DFT results

Formula & Space group & Functional & Remark & Hole mass (harmonic mean over directions) [m_e] \\
\hline
Bi2HfO6Pb & Pmm2, #25 & SCAN & doubtful & 1.131 \\